Calculated properties

- gas-phase reaction Ir(C2H4)(acac) + SiH2Cl2 → IrH(SiHCl2)(C2H4)(acac), acac: acetylacetonate: ωB97X-D3(BJ) Hirshfeld atomic charge on iridium in reactant 1 0.18 e, Si–H bond length (reacting bond, second reactant) 1.47 Å, Mayer bond order of the second reactant's reacting silicon–hydrogen bond 0.94, net atomic charge of Si in the second reactant from Hirshfeld analysis 0.35 e